crystal & case & method & remark & N 1s core-level binding energy (CLBE, from the surface's pre-adsorption vacuum level, aligned to one measured peak) [eV] & N 1s binding energy shift relative to the substrate peak [eV] & N 1s XPS shift due to initial-state effects, measured from the substrate's own peak [eV] & N 1s XPS shift due to final-state effects, measured from the substrate's own peak [eV] \\
\hline
clean AlN(10$\bar{1}$0) & N atom (in C8H24N4Ta; bonded to 2 C and Ta; one of 2 alike) of reacted Ta(NMe2)5 (split into C8H24N4Ta (on Al and N) and C2H6N (on Al)), coverage 0.59 per nm² & r2SCAN ΔSCF on r2SCAN+rVV10 geometries & its lab check passed, but had no case like this; other products may be lower & 404.40 & 3.29 & 3.17 & 0.12 \\